compound	space group	system	theory	remark	result
intermetallic Ba₄Ca₈Al₃Pb	Cm	-	r2SCAN+rVV10	-	near-Fermi-level density of states (DOS, window half-width ≈ 0.4 eV) 0.805 states/eV per atom
intermetallic CaLa₃Pt₈	R3m	neutral La-on-Pt antisite defect (LaPt) (site 4 of 4), 48-atom cell	r²SCAN	-	near-Fermi-level density of states (DOS, window half-width ≈ 0.4 eV) 0.488 states/eV per atom
Ga₄AlN₂P₃	R3m	Ga-site Si (SiGa) (site 3 of 4), 1 in 12	HSE	-	near-Fermi-level density of states (DOS, window half-width ≈ 0.4 eV) 0.090 states/eV per atom
NbWS₃Te	Pm	-	r2SCAN+D3(BJ)	-	near-Fermi-level density of states (DOS, window half-width ≈ 0.4 eV) 0.420 states/eV per atom
intermetallic Nb₃W₃Mo₂	Immm	neutral N interstitial (Nᵢ), 32-atom cell	HSE	-	near-Fermi-level density of states (DOS, window half-width ≈ 0.4 eV) 0.388 states/eV per atom
molybdenum nickel silicide (MoNi₂Si₂)	P4/mbm	neutral vacant Si site (VSi), 30-atom cell	HSE	-	near-Fermi-level density of states (DOS, window half-width ≈ 0.4 eV) 0.362 states/eV per atom
molybdenum nickel silicide (MoNi₂Si₃)	Pmc2₁	-	vdW-DF2	-	near-Fermi-level density of states (DOS, window half-width ≈ 0.4 eV) 0.335 states/eV per atom
intermetallic Ni₃In	P6₃/mmc	In-site Pb (PbIn), 1 in 6	MVS	-	near-Fermi-level density of states (DOS, window half-width ≈ 0.4 eV) 1.228 states/eV per atom; spin polarization P close to the Fermi level -1.16 %; maximum local spin moment 0.023 μB
intermetallic Hf₂FeIr	Fm3̄m	Fe-site Mn (MnFe), 1 in 8	GGA-PBEsol	-	near-Fermi-level density of states (DOS, window half-width ≈ 0.4 eV) 0.540 states/eV per atom; spin polarization P close to the Fermi level 40.05 %; total spin moment per cell 6.511 μB; maximum local spin moment 1.292 μB
L12 TiAl₃	-	Al-site Mg (MgAl), 1 in 24	rMS-RPBEl	-	near-Fermi-level density of states (DOS, window half-width ≈ 0.4 eV) 0.524 states/eV per atom
intermetallic CaLaCd₂	Fm3̄m	Ca-site Sc (ScCa), 12.5% Sc	GGA-PBEsol	-	near-Fermi-level density of states (DOS, window half-width ≈ 0.4 eV) 0.761 states/eV per atom
Ta	Im3̄m	-	HISS	-	near-Fermi-level density of states (DOS, window half-width ≈ 0.4 eV) 1.044 states/eV per atom
intermetallic TaIrCo₄	F4̄3m	neutral vacant Co site (VCo), 24-atom cell	r²SCAN	-	near-Fermi-level density of states (DOS, window half-width ≈ 0.4 eV) 0.938 states/eV per atom; spin polarization P close to the Fermi level -50.91 %; total spin moment per cell 26.77 μB; maximum local spin moment 1.885 μB
HfGa2-type TiAl₂	-	neutral vacant Ti site (VTi), 24-atom cell	TPSS	-	near-Fermi-level density of states (DOS, window half-width ≈ 0.4 eV) 0.463 states/eV per atom
ZrMo₂ Laves phase	-	-	LAK	-	near-Fermi-level density of states (DOS, window half-width ≈ 0.4 eV) 0.547 states/eV per atom
intermetallic Nb₈Pd	I4/mmm	neutral N interstitial (Nᵢ), 27-atom cell	r²SCAN	-	near-Fermi-level density of states (DOS, window half-width ≈ 0.4 eV) 0.818 states/eV per atom
intermetallic AgAl	P3̄	neutral Ag-on-Al antisite defect (AgAl), 36-atom cell	HSE	-	near-Fermi-level density of states (DOS, window half-width ≈ 0.4 eV) 0.201 states/eV per atom
delta′-Ti₂N	-	Ti-site Ag (AgTi), 1 in 20	r²SCAN	-	near-Fermi-level density of states (DOS, window half-width ≈ 0.4 eV) 0.512 states/eV per atom
hafnium tantalum niobium carbide (Hf₃TaNb₂C₆)	C2/m	-	rev-vdW-DF2	-	near-Fermi-level density of states (DOS, window half-width ≈ 0.4 eV) 0.298 states/eV per atom
ordered Ti₅Ge₁.₅Si₁.₅	P6̄2m	Si-site Ga (GaSi), 1 in 6	HISS	-	near-Fermi-level density of states (DOS, window half-width ≈ 0.4 eV) 0.387 states/eV per atom
intermetallic Rh₇Sn	Fm3̄m	Sn-site Si (SiSn), 1 in 4	r²SCAN	-	near-Fermi-level density of states (DOS, window half-width ≈ 0.4 eV) 1.030 states/eV per atom
2H-NbSe₂	-	Se-site S (SSe), 1 in 16	r2SCAN+D3(BJ)	doubtful: the cells may differ in a second way, such as a distortion that only some of them made, so their differences needn't come from the stated change	near-Fermi-level density of states (DOS, window half-width ≈ 0.4 eV) 0.632 states/eV per atom
W2TiMoTe8	Pmm2	Sb substituting for Ti, 1 in 4	rVV10	-	near-Fermi-level density of states (DOS, window half-width ≈ 0.4 eV) 0.419 states/eV per atom
Sc₈C₃O	R3̄m	-	r²SCAN	-	near-Fermi-level density of states (DOS, window half-width ≈ 0.4 eV) 0.592 states/eV per atom